Computed values

Calculations on PbTc2O6 [R-3m] with r2SCAN yield a principal EFG component V_zz at the Tc site of 2.01 ×10²¹ V/m², an asymmetry parameter of the electric field gradient at Tc of 0.12, a magnitude of the Tc quadrupole coupling constant of 6.26 MHz and a highest-frequency Tc NQR line of 1.04 MHz.
With r2SCAN, we obtain for Sc2FeRu2Rh3B2 [Pbam] a principal EFG component V_zz at the Ru site of -4.46 ×10²¹ V/m², an asymmetry parameter of the electric field gradient at Ru of 0.82, a magnitude of the Ru quadrupole coupling constant of 49.7 MHz, a highest-frequency Ru NQR line of 13.5 MHz, a principal EFG component V_zz at the B site of 0.38 ×10²¹ V/m² and an asymmetry parameter of the electric field gradient at B of 0.16.
With r2SCAN, we obtain for Eu2ScSbO6 [Fm-3m] a principal EFG component V_zz at the Eu site of 0.00 ×10²¹ V/m², a principal EFG component V_zz at the Sc site of 0.00 ×10²¹ V/m², a principal EFG component V_zz at the Sb site of 0.00 ×10²¹ V/m², a principal EFG component V_zz at the O site of 6.16 ×10²¹ V/m², an asymmetry parameter of the electric field gradient at O of 0.00 and a magnitude of the O quadrupole coupling constant of 3.81 MHz.
With r2SCAN, we obtain for Na2AcCrH8 [P-3m1] a principal EFG component V_zz at the Cr site of -1.31 ×10²¹ V/m², an asymmetry parameter of the electric field gradient at Cr of 0.03, a magnitude of the Cr quadrupole coupling constant of 4.76 MHz and a highest-frequency Cr NQR line of 2.38 MHz.
Calculations on SrAgGa [P-6m2] with r2SCAN yield a principal EFG component V_zz at the Ga site of 8.41 ×10²¹ V/m², an asymmetry parameter of the electric field gradient at Ga of 0.00, a magnitude of the Ga quadrupole coupling constant of 34.8 MHz and a highest-frequency Ga NQR line of 17.4 MHz.
Calculations on Cs6NbP4 [P63mc] with r2SCAN+rVV10 yield a principal EFG component V_zz at the Nb site of 0.71 ×10²¹ V/m², an asymmetry parameter of the electric field gradient at Nb of 0.00, a magnitude of the Nb quadrupole coupling constant of 5.50 MHz and a highest-frequency Nb NQR line of 0.917 MHz.
Calculations on MgAg2In2 [Pmmn] with r2SCAN yield a principal EFG component V_zz at the Mg site of -0.82 ×10²¹ V/m², an asymmetry parameter of the electric field gradient at Mg of 0.72, a magnitude of the Mg quadrupole coupling constant of 3.94 MHz and a highest-frequency Mg NQR line of 1.09 MHz.
With r2SCAN, we obtain for NiSi2 (nickel disilicide) [Cmce] a principal EFG component V_zz at the Ni site of -0.73 ×10²¹ V/m², an asymmetry parameter of the electric field gradient at Ni of 0.26, a magnitude of the Ni quadrupole coupling constant of 2.87 MHz and a highest-frequency Ni NQR line of 1.45 MHz.
With r2SCAN+U, we obtain for Rb2Np(PO4)2 [P-3] a principal EFG component V_zz at the Rb site of -3.88 ×10²¹ V/m², an asymmetry parameter of the electric field gradient at Rb of 0.00, a magnitude of the Rb quadrupole coupling constant of 12.5 MHz, a highest-frequency Rb NQR line of 6.27 MHz, a principal EFG component V_zz at the P site of -2.67 ×10²¹ V/m² and an asymmetry parameter of the electric field gradient at P of 0.00.
Calculations on CsEuW2O8 [C2/c] with r2SCAN yield a principal EFG component V_zz at the Cs site of 4.25 ×10²¹ V/m², an asymmetry parameter of the electric field gradient at Cs of 0.50, a magnitude of the Cs quadrupole coupling constant of 0.352 MHz, a highest-frequency Cs NQR line of 0.074 MHz, a principal EFG component V_zz at the W site of 30.3 ×10²¹ V/m² and an asymmetry parameter of the electric field gradient at W of 0.75.
With r2SCAN, we obtain for BaMg2RhZn [P4/mmm] a principal EFG component V_zz at the Ba site of 0.55 ×10²¹ V/m², an asymmetry parameter of the electric field gradient at Ba of 0.00, a magnitude of the Ba quadrupole coupling constant of 3.12 MHz, a highest-frequency Ba NQR line of 1.56 MHz, a principal EFG component V_zz at the Mg site of -3.44 ×10²¹ V/m² and an asymmetry parameter of the electric field gradient at Mg of 0.14.
With r2SCAN, we obtain for RhPdGa2 [P4/mmm] a principal EFG component V_zz at the Rh site of 3.10 ×10²¹ V/m², an asymmetry parameter of the electric field gradient at Rh of 0.00, a principal EFG component V_zz at the Pd site of 3.34 ×10²¹ V/m², an asymmetry parameter of the electric field gradient at Pd of 0.00, a magnitude of the Pd quadrupole coupling constant of 53.2 MHz and a highest-frequency Pd NQR line of 16.0 MHz.
Calculations on LaY3Mg6 [P21/m] with r2SCAN yield a principal EFG component V_zz at the La site of 1.46 ×10²¹ V/m², an asymmetry parameter of the electric field gradient at La of 0.68, a magnitude of the La quadrupole coupling constant of 7.28 MHz and a highest-frequency La NQR line of 1.48 MHz.
Calculations on RbNbS6 [Cc] with r2SCAN+rVV10 yield a principal EFG component V_zz at the Rb site of 3.36 ×10²¹ V/m², an asymmetry parameter of the electric field gradient at Rb of 0.47, a magnitude of the Rb quadrupole coupling constant of 10.8 MHz, a highest-frequency Rb NQR line of 5.62 MHz, a principal EFG component V_zz at the Nb site of 3.73 ×10²¹ V/m² and an asymmetry parameter of the electric field gradient at Nb of 0.69.
Calculations on Zr2Pt4Zn3 [C2/m] with r2SCAN yield a principal EFG component V_zz at the Zr site of 6.67 ×10²¹ V/m², an asymmetry parameter of the electric field gradient at Zr of 0.11, a magnitude of the Zr quadrupole coupling constant of 28.4 MHz and a highest-frequency Zr NQR line of 8.50 MHz.
With r2SCAN, we obtain for TiCoRuZn [P4mm] a principal EFG component V_zz at the Ti site of 1.66 ×10²¹ V/m², an asymmetry parameter of the electric field gradient at Ti of 0.00, a magnitude of the Ti quadrupole coupling constant of 9.93 MHz, a highest-frequency Ti NQR line of 2.13 MHz, a principal EFG component V_zz at the Co site of -1.81 ×10²¹ V/m² and an asymmetry parameter of the electric field gradient at Co of 0.00.